We ran vdW-DF3-opt1 on a (001) film of ordered Mg0.2Cd0.8O (≈9-Å-thick layer) and found that its E_vac − E_CBM is 4.85 eV. We ran HSEsol on a SrNi2ZnF8(100) slab in Cmmm, orthorhombic (10.2 Å thin film) and found that its E_vac − E_CBM is 4.44 eV. We ran r2SCAN on an InBiSe2(11-20) slab in R3m, rhombohedral (8.4 Å thin film) and found that its E_vac − E_CBM is 3.41 eV. We ran r2SCAN on a sheet of B7N4P3 in Cm, monoclinic (2 monolayers) (remark: doubtful) and found that its E_vac − E_CBM is 3.22 eV. When the (100) surface of HfO2 in P42/nmc (8.9 Å film) is calculated with optB88-vdW, the E_vac − E_CBM is 2.20 eV. Experimentally, HfO2 (phase not stated) has an electron affinity of 2.7 eV. When a rutile MgF2(110) slab in P4_2/mnm, tetragonal (16.4 Å thin film) is calculated with r2SCAN, the E_vac − E_CBM is 2.35 eV. We ran HISS on the (100) surface of Ga5As3Sb2 in I-4m2 (4.1 Å film) and found that its E_vac − E_CBM is 3.65 eV. When an ordered Sc0.75Ga0.25N(010) slab in C2/m, monoclinic (7.8 Å thin film) is calculated with rev-vdW-DF2, the E_vac − E_CBM is 3.18 eV. We ran HSE06+D3(BJ) on a sheet of GdSI in Pmmn (2 layers) and found that its E_vac − E_CBM is 3.84 eV. When the (010) surface of CdHg3ZnSe5 in Imm2 (8.5 Å film) is calculated with PBEsol, the E_vac − E_CBM is 4.60 eV. We ran HSE06 on the (001) surface of In2HfCl2Br4 in C2/m (17.9 Å film) and found that its E_vac − E_CBM is 3.24 eV. We ran r2SCAN+SOC on the (100) surface of Cd3Zn3S4Se2 in C2 (6.0 Å film) and found that its E_vac − E_CBM is 3.73 eV. When a K2Pd2CoS4(110) slab in Fmmm, orthorhombic (5.3 Å thin film) is calculated with HSE06, the E_vac − E_CBM is 2.65 eV. We ran SCAN+rVV10 on the (010) surface of Al2PSb in Pmc21 (14.2 Å film) and found that its E_vac − E_CBM is 4.06 eV. We ran PBEsol on a KLiCrO4(100) slab in I-4, tetragonal (13.8 Å thin film) and found that its E_vac − E_CBM is 3.77 eV. When a Sr3P2(10-10) slab in P-3m1, trigonal (13.2 Å thin film) is calculated with mBEEF, the E_vac − E_CBM is 3.40 eV.